First-principles data

Al substituting for Ni in NiHfP2 in P4/nmm (1 in 8) was studied in r2SCAN, where its lattice constant a equals 3.568 Å, its lattice constant c equals 8.977 Å, its mean distance from the doped site to its 8 nearest neighbours equals 2.412 Å and its change in volume per atom equals 1.039 %.
Within r2SCAN, a bromine-for-tellurium substitution (BrTe) (site 5 of 6) in monoclinic Mg₂Cd₅STe₆ in Cm (substituted fraction x = 1/12) is found to have a lattice constant a of 32.56 Å, a lattice constant b of 4.589 Å, a lattice constant c of 6.390 Å, a mean distance from the doped site to its 4 nearest neighbours of 2.975 Å and a change in volume per atom of 0.951 %.
Within PBEsol, the neutral lead self-interstitial (Pbᵢ) in tetragonal PbGe₃ in P4̄m2 (calculated in a cell of 32 atoms) (remark: doubtful: the cells may differ in a second way, such as a distortion that only some of them made, so their differences needn't come from the stated change) is found to have a density of states within about 0.4 eV of the Fermi level of 0.392 states/eV per atom.
A sheet of HfSnPtSe6 was studied in r2SCAN, where its lattice constant a equals 6.498 Å and its height between the outermost atoms equals 3.028 Å.